First-principles data

Compound	Space group	System	Theory	Remark	Zr-91 spin-dipolar hyperfine constant A_dip (A∥ = A_iso + 2A_dip) [MHz]
monoclinic O₂Zr	P2₁/c	zirconium-site titanium, charge -2, spin 1, about C1 symmetry, nucleus: Zr with 7 O at 1.98 to 2.32 Å, 3.93 Å from the atom with the most spin	DD-PBE0 on HSE06 geometries	hardly checked against measurements for such a metal; the isotropic part lacks core polarization	0.40